BaPtBiO6 in P312, neutral H interstitial, 27-atom cell; LAK; D(E) averaged from about 0.4 eV below to about 0.4 eV above EF: 0.558 states/eV per atom
Zr6C2N in P-31m; hybrid DFT (HSE06) (remark: doubtful: the cell's symmetry or starting geometry may have kept it from a lower structure); D(E) averaged from about 0.4 eV below to about 0.4 eV above EF: 0.591 states/eV per atom